Computed values

Compound; Space group; Theory; Wavelength (dip in reflectance) [nm]; Reflectance (dip in reflectance) [%]
CsPdTe; C2/m, monoclinic; r2SCAN+rVV10; 530; 15